[r2SCAN with semicore states] a-In–Ga–Zn–O with cation ratio In:Ga:Zn = 3:1:1, O atom (bonded to 1 In and 2 Ga at 1.83 to 2.07 Å), sample 3, generated by quenching, no defect introduced (remark: such values missed their lab check; a learned potential made the glass): C_Q(¹⁷O) = 4.71 MHz
[r2SCAN with semicore states] gallium zinc oxide (amorphous, 5 Ga per 1 Zn), O atom (bonded to 3 Ga at 1.85 to 1.90 Å), sample 2, generated by quenching, no defect introduced (remark: such values missed their lab check; a learned potential made the glass): C_Q(¹⁷O) = 3.95 MHz
[LAK on r2SCAN geometries] amorphous In-Ga-Zn oxide (In:Ga:Zn = 1:3:6), O atom (bonded to 1 Ga and 3 Zn at 1.84 to 2.04 Å), defect-free, quenched sample 1 (remark: such values missed their lab check; a learned potential made the glass): C_Q(¹⁷O) = -2.09 MHz
[HSE06 on r2SCAN geometries] am-InGaZnO₄, O atom (neighbours Zn at 1.96 Å (which has 4 O), Zn at 2.03 Å (4 O), In at 2.19 Å (6 O), In at 2.23 Å (6 O); 2.58 Å from the defect) at an O vacancy (charge +2; the missing O was bonded to 1 Ga and 2 Zn; nearest metals Zn at 2.2 Å, Ga at 2.5 Å, Zn at 2.8 Å, Ga at 3.1 Å and Ga at 3.5 Å) (remark: such values missed their lab check; a learned potential made the glass): C_Q(¹⁷O) = 2.21 MHz, EFG asymmetry parameter η = 0.84
[DFT-r2SCAN] a-In–Ga–Zn–O with cation ratio In:Ga:Zn = 3:1:2, O atom (bonded to 2 In and 1 Ga at 1.99 to 2.32 Å), sample 2, generated by quenching, no defect introduced (remark: such values missed their lab check; a learned potential made the glass): C_Q(¹⁷O) = 4.48 MHz, EFG asymmetry parameter η = 0.60
[r2SCAN with semicore states] am-Ga₂O₃, O atom (bonded to 3 Ga at 1.81 to 1.93 Å), sample 4, generated by quenching, no defect introduced (remark: such values missed their lab check; a learned potential made the glass): C_Q(¹⁷O) = 6.33 MHz
[LAK on r2SCAN geometries] indium gallium oxide (amorphous, 1 In per 1 Ga), O atom (bonded to 2 In and 1 Ga; 3.74 Å from the defect) at interstitial H (charge -1; as H on metal; nearest metals Ga at 1.7 Å, In at 2.0 Å, Ga at 3.3 Å, In at 3.3 Å and In at 3.4 Å) (remark: such values missed their lab check; a learned potential made the glass; usually not the lowest form at this charge): C_Q(¹⁷O) = 3.47 MHz
[HSE06 on r2SCAN geometries] amorphous In-Ga-Zn oxide (In:Ga:Zn = 4:1:1), O atom (bonded to 2 Ga and 1 Zn; 2.28 Å from the defect) at an O vacancy (charge +2; the missing O was bonded to 3 In and 1 Ga; nearest metals In at 2.2 Å, Ga at 2.2 Å, In at 2.4 Å, In at 2.7 Å and Zn at 3.0 Å) (remark: such values missed their lab check; a learned potential made the glass; includes a lasting rearrangement of the glass): C_Q(¹⁷O) = 4.83 MHz